Computed values

Q: What does HISS give for an O vacancy near the interface of amorphous SiO2 on amorphous InGaZnO4 (model 2) (3.4 Å into the amorphous InGaZnO4 from interface 2, at a site bonded to 1 Ga + 1 In + 1 Zn, Fermi level at the VBM of amorphous InGaZnO4, against O2 molecules) (remark: one site in one model; not checked against measurements)?
A: The formation energy for a defect charge of +1 is 1.76 eV and the formation energy for a defect charge of 0 is 4.44 eV.